[r2SCAN meta-GGA] ScTiSe3 (C2/m): states at the Fermi level per eV per atom of its element (Sc 3d) = 0.097, states at the Fermi level per eV per atom of its element (Ti 3d) = 0.61, states at the Fermi level per eV per atom of its element (Se 4p) = 0.035
[r2SCAN+rVV10] CeTe2 (P4/nmm): states at the Fermi level per eV per atom of its element (Ce 5d) = 0.069, states at the Fermi level per eV per atom of its element (Ce 4f) = 0.22, states at the Fermi level per eV per atom of its element (Te 5s) = 0.008, states at the Fermi level per eV per atom of its element (Te 5p) = 0.16